We ran r²SCAN on monoclinic CrO₂Sc (P2/c, no. 13) and found that its density is 4.07 g/cm³, its energy above competing phases is 189 meV/atom and its cohesive energy is 6.03 eV/atom.